{"compound": "MnTi₂S₆ (manganese titanium sulfide)", "space_group": "P3̄m1", "method": "r2SCAN+U+rVV10 and HSE06", "optical dielectric constant": 13.0, "ionic contribution to the dielectric constant": 29.7, "refractive index n": 3.60, "birefringence": 1.490, "R (below Eg)": 0.320, "αe [Å³ per formula unit]": 33.3}
{"compound": "Al₂CaSr₅O₈F₂", "space_group": "Fmm2", "method": "DFT (r2SCAN)", "optical dielectric constant": 3.20, "ionic contribution to the dielectric constant": 13.3, "refractive index n": 1.79, "birefringence": 0.007, "R (below Eg)": 0.080, "αe [Å³ per formula unit]": 25.0}
{"compound": "Ni₅P₄O₁₆", "space_group": "P1̄", "method": "r2SCAN+U and HSE06", "optical dielectric constant": 4.25, "refractive index n": 2.06, "birefringence": 0.428, "R (below Eg)": 0.120, "αe [Å³ per formula unit]": 35.5, "ωLO,max [cm^-1]": 1253}
{"compound": "thortveitite-type Mg₂As₂O₇", "method": "DFT (r2SCAN)", "remark": "has imaginary modes", "optical dielectric constant": 2.97, "refractive index n": 1.72, "birefringence": 0.054, "R (below Eg)": 0.071, "αe [Å³ per formula unit]": 12.3, "ωLO,max [cm^-1]": 1080}
{"compound": "La₃Ge₆N₁₁", "space_group": "P4bm", "method": "hybrid DFT (HSE06)", "optical dielectric constant": 5.22, "refractive index n": 2.28, "birefringence": 0.045, "R (below Eg)": 0.153, "αe [Å³ per formula unit]": 39.6}
{"compound": "LuAG (Al₅Lu₃O₁₂)", "method": "DFT (r2SCAN)", "optical dielectric constant": 3.43, "ionic contribution to the dielectric constant": 8.23, "refractive index n": 1.85, "birefringence": 0.000, "R (below Eg)": 0.089, "αe [Å³ per formula unit]": 22.5, "lab value": "refractive index 1.83 (garnet, at 589 nm, synthetic)"}
{"compound": "Rb2NaMnF6", "space_group": "I4/mmm", "method": "r2SCAN+U and HSE06", "optical dielectric constant": 2.15, "ionic contribution to the dielectric constant": 3.88, "refractive index n": 1.47, "birefringence": 0.033, "R (below Eg)": 0.036, "αe [Å³ per formula unit]": 9.94}
{"compound": "CaSrGe₂N₄", "space_group": "I4̄", "method": "hybrid DFT (HSE06)", "optical dielectric constant": 4.99, "refractive index n": 2.23, "birefringence": 0.083, "R (below Eg)": 0.146, "αe [Å³ per formula unit]": 15.0}
{"compound": "SrIn₂P₂ (strontium indium phosphide)", "space_group": "P6₃/mmc", "method": "hybrid DFT (HSE06)", "optical dielectric constant": 9.60, "refractive index n": 3.10, "birefringence": 0.087, "R (below Eg)": 0.262, "αe [Å³ per formula unit]": 23.1}
{"compound": "TlSmS₂ (thallium samarium sulfide)", "space_group": "R3̄m", "method": "r2SCAN and r2SCAN+rVV10", "optical dielectric constant": 6.69, "ionic contribution to the dielectric constant": 15.2, "refractive index n": 2.59, "birefringence": 0.073, "R (below Eg)": 0.196, "αe [Å³ per formula unit]": 16.8}
{"compound": "MnTiF₆ (manganese titanium fluoride)", "space_group": "Fm3̄m", "method": "hybrid DFT (HSE06)", "optical dielectric constant": 2.23, "refractive index n": 1.49, "birefringence": 0.000, "R (below Eg)": 0.039, "αe [Å³ per formula unit]": 8.74}
{"compound": "YInSe₂ (yttrium indium selenide)", "space_group": "R3̄m", "method": "hybrid DFT (HSE06)", "optical dielectric constant": 8.15, "refractive index n": 2.85, "birefringence": 0.221, "R (below Eg)": 0.231, "αe [Å³ per formula unit]": 18.8}
{"compound": "Nb₂Ir₂GaSb (niobium iridium gallium antimonide)", "space_group": "I4̄2d", "method": "DFT (r2SCAN)", "optical dielectric constant": 19.8, "ionic contribution to the dielectric constant": 9.59, "refractive index n": 4.45, "birefringence": 0.022, "R (below Eg)": 0.401, "αe [Å³ per formula unit]": 23.4}
{"compound": "FeCo₂GeO₆", "space_group": "R3", "method": "hybrid DFT (HSE06)", "optical dielectric constant": 5.27, "refractive index n": 2.30, "birefringence": 0.062, "R (below Eg)": 0.155, "αe [Å³ per formula unit]": 13.5}
{"compound": "BiSbS₃", "space_group": "Pnma", "method": "r2SCAN and r2SCAN+rVV10", "optical dielectric constant": 10.4, "ionic contribution to the dielectric constant": 37.3, "refractive index n": 3.23, "birefringence": 0.677, "R (below Eg)": 0.278, "αe [Å³ per formula unit]": 24.1}
{"compound": "ZnLi₂GeS₄", "space_group": "Pc", "method": "hybrid DFT (HSE06)", "optical dielectric constant": 4.40, "refractive index n": 2.10, "birefringence": 0.045, "R (below Eg)": 0.126, "αe [Å³ per formula unit]": 20.4}